Simulation summary

According to DFT (r2SCAN), a (001)-oriented surface of Ti5VIr6 (space group Immm) (12.1 Å thick film) has a calculated E_gap of 0.0 eV.
Measurements on bulk CuWO4 (P-1) find a band gap of 2.3 eV. At the DFT (r2SCAN) level, a (010)-oriented surface of monoclinic wolframite-type CuWO4 (space group P2/c) (11.0 Å thick film) (remark: not the ground state) shows a calculated E_gap of 0.4 eV.
At the hybrid DFT (HSE06) level, Pt2Al3 (space group C2/m) shows a calculated E_gap of 0.0 eV.
At the DFT (r2SCAN) level, a (100)-oriented surface of Mg8Bi (space group I4/mmm) (4.9 Å thick film) shows a calculated E_gap of 0.0 eV.